Task: estimate the rev-vdW-DF2 result for the reaction MoOCl4* → MoOCl3* + Cl* on Mo(321) precovered with 10.8 O per nm² (1.11 nm² cell) (remark: this method missed its lab check on clean surfaces' barriers; the layer rearranges into a higher form than its reference, and a lower one may exist; it may split as it lands; the barrier may be too high, as the path starts above the reactants' lowest state).
Answer: activation barrier from the adsorbed reactant 0.87 eV

Q: What does RPBE//rev-vdW-DF2 give for the reaction cyclo[C(CH2CH2)CHCHCHCHCH]* → cyclo[C(CHCH2)CHCHCHCHCH]* + H* on Ru(10-15)?
A: The activation barrier from the adsorbed reactant is 0.55 eV.

Q: What does rev-vdW-DF2 give for the bond scission of adsorbed POF3 that gives PF2O* and F* on rhodium (211) (remark: this method missed its lab check)?
A: The activation barrier from the adsorbed reactant is 0.21 eV and the energy of the transition state relative to the gas-phase reactant is -0.65 eV.